Computed values

With HSE06 hybrid DFT, we obtain for AlLi<sub>3</sub>SiO<sub>5</sub> in Pna2<sub>1</sub> a theoretical band gap of 6.8 eV.

Calculations on Zn<sub>2</sub>Au<sub>6</sub>Mn in C2/c with r2SCAN meta-GGA yield a net magnetic moment of 0.0 μB/atom.